Q: What does HSE give for a Bi vacancy (V(Bi)) in Ba1 Bi1 F1 Mg1 (space group P4/nmm)?
A: The transition level above valence band (+2/+1) is 0.06 eV, the transition level below conduction band (+2/+1) is 1.44 eV, the transition level above valence band (+1/0) is 1.18 eV and the transition level below conduction band (+1/0) is 0.32 eV.

Task: estimate the r2SCAN+rVV10 result for the (11-20) surface of Cs2Mo3As3 (space group P-6m2) (ending in 2 As over Cs).
Answer: outer atoms move out from slab middle (As) 0.08 Å

Q: What does r2SCAN with HSE06 band edges give for a S atom occupying a F lattice site (S(F)) in silver tetrafluoroaurate (space group I4/mcm)?
A: The unpaired electrons (charge +1) is 2, the unpaired electrons (charge 0) is 1 and the unpaired electrons (charge -1) is 0.00.

Q: What does r²SCAN give for the (101) surface of SrBr2·H2O (space group Pnma) (ending in H over Br, O and H, from the bulk band edges)?
A: The ionization energy is 6.12 eV.